At the SG4 level, a neutral Pt vacancy in Ba6Pt2Au (P-31m) (27-atom cell) shows an electronic DOS in a window of about ±0.4 eV centered on the Fermi energy of 0.749 states/eV per atom.

At the hybrid DFT (HSE06) level, an Au atom occupying a Ni lattice site in NiPt3La4 (#25) (1 in 4) (remark: doubtful: the average over energy may be far from the value at the Fermi level itself, and can even change the other way) shows an electronic DOS in a window of about ±0.4 eV centered on the Fermi energy of 0.648 states/eV per atom.

According to r2SCAN+rVV10, a neutral Ni antisite on the Ga site in BiGaNi5 (#123) (28-atom cell) has an electronic DOS in a window of about ±0.4 eV centered on the Fermi energy of 0.778 states/eV per atom, a spin polarisation near the Fermi level of -32.65 %, a total spin moment per cell of 4.252 Bohr magnetons and a highest spin moment of any atom of 0.851 Bohr magnetons.

According to DFT (r2SCAN), a C atom occupying a B lattice site in TlSc3B (#166) (1 in 7) has an electronic DOS in a window of about ±0.4 eV centered on the Fermi energy of 0.772 states/eV per atom.

At the MS-B86bl level, Bi substituting for Fe in Fe3Ge (Pm-3m) (4.17% Bi) shows an electronic DOS in a window of about ±0.4 eV centered on the Fermi energy of 0.609 states/eV per atom, a spin polarisation near the Fermi level of -13.84 %, a total spin moment per cell of 58.21 Bohr magnetons and a highest spin moment of any atom of 2.660 Bohr magnetons.

According to rev-vdW-DF2, Ta2Se (#129) has an electronic DOS in a window of about ±0.4 eV centered on the Fermi energy of 0.597 states/eV per atom.

According to SOGGA, an Al atom occupying a Si lattice site (3-fold site) in CoCeSi2 (#63) (1 in 16) (remark: doubtful: the result may have an error that comes from the set-up or the analysis) has an electronic DOS in a window of about ±0.4 eV centered on the Fermi energy of 1.174 states/eV per atom.

At the DFT (PBEsol) level, an Ag atom occupying an In lattice site (8-fold site) in BiSn4In10 (#87) (1 in 20) shows an electronic DOS in a window of about ±0.4 eV centered on the Fermi energy of 0.376 states/eV per atom.

According to DFT (LDA), Cu2NiPt (#119) (remark: doubtful: the average over energy may be far from the value at the Fermi level itself, and can even change the other way) has an electronic DOS in a window of about ±0.4 eV centered on the Fermi energy of 1.165 states/eV per atom.

According to GFN1-xTB (tight binding), Bi substituting for Ti (site 1 of 2) in gamma-Ti3O5 (C2/c) (1 in 12) has an electronic DOS in a window of about ±0.4 eV centered on the Fermi energy of 1.329 states/eV per atom.

At the DFT (r2SCAN) level, Ga2CuAuLa (#67) shows an electronic DOS in a window of about ±0.4 eV centered on the Fermi energy of 0.506 states/eV per atom.

At the v2-sregTM level, ZnAg2Pt6 (#69) shows an electronic DOS in a window of about ±0.4 eV centered on the Fermi energy of 0.870 states/eV per atom.

At the MS-B86bl level, Sc7HfAs4 (#121) (remark: doubtful) shows an electronic DOS in a window of about ±0.4 eV centered on the Fermi energy of 0.725 states/eV per atom and an excess enthalpy over a mechanical mixture of P4/nmm Sc2As and P4/nmm Hf2As of 0.420 meV atom⁻¹.

At the DFT (LDA) level, a neutral vacant Ba site (next to 9 Ba, 1 In and 3 Mg) in InMg2Ba6 (#69) (27-atom cell) shows an electronic DOS in a window of about ±0.4 eV centered on the Fermi energy of 0.957 states/eV per atom.

According to r2SCAN+SOC, a Zn atom occupying a Pt lattice site in PtRhSi (#216) (1 in 8) has an electronic DOS in a window of about ±0.4 eV centered on the Fermi energy of 0.264 states/eV per atom.

At the DFT (r2SCAN) level, a vanadium atom occupying a Mo lattice site in Mo2NbSi6 (#21) (1 in 8) (remark: doubtful: the average over energy may be far from the value at the Fermi level itself, and can even change the other way) shows an electronic DOS in a window of about ±0.4 eV centered on the Fermi energy of 0.283 states/eV per atom.